Computed values

r²SCAN+rVV10 predicts that ruthenium substituting for iron (Ru_Fe) in full-Heusler Co₂FeAl (1 out of 8) has a substitution energy of 0.64 eV. r2SCAN gives arsenic substituting for gold (As_Au) in A15 Ti₃Au (1 out of 8) a substitution energy of -0.80 eV. r2SCAN predicts that cesium substituting for potassium (Cs_K) (site 1 of 2) in K₂BaSnI₆ (#146) (1 out of 6) has a substitution energy of -0.16 eV. SCAN+rVV10 predicts that Gd substituting for Ta in wolframite-type GaTaO4 (P2/c) (1 in 4) (remark: doubtful: it includes the strain energy of another functional's geometry) has a substitution energy of 4.42 eV. LDA gives calcium substituting for tin (Ca_Sn) in alpha-SnS (1 out of 16) (remark: doubtful: it includes the strain energy of another functional's geometry) a substitution energy of -3.03 eV. LDA gives Te substituting for Ti in BaTiO3 (Amm2) (1 in 6) (remark: doubtful: it includes the strain energy of another functional's geometry) a substitution energy of 7.39 eV. PET-OMAD-S (machine-learned potential) predicts that lithium substituting for silver (Li_Ag) (next to 9 Ag and 1 Sc) in ScAg₅ (#123) (1 out of 20) has a substitution energy of -0.37 eV. r2SCAN predicts that Fe substituting for Ni in NbNi2Al5 (C2/m) (1 in 8) (remark: doubtful) has a substitution energy of 0.93 eV. r²SCAN+D3(BJ) predicts that P substituting for Se in Cd2SSe (P-4m2) (1 in 8) has a substitution energy of 2.30 eV. r2SCAN predicts that aluminum substituting for zinc (Al_Zn) in K₂NaZnF₆ (#87) (1 out of 4) has a substitution energy of -8.35 eV. PBEsol predicts that tin substituting for lead (Sn_Pb) in LaPdPb (#157) (1 out of 9) has a substitution energy of -0.56 eV. SCAN+rVV10 gives lead substituting for gallium (Pb_Ga) (site 1 of 2) in In₃Ga₂AlN₆ (#146) (1 out of 4) (remark: doubtful: it includes the strain energy of another functional's geometry) a substitution energy of 2.84 eV.